- SrRhGa2 (R-3m): r2SCAN meta-GGA cell volume per atom 21.9 Å^3/atom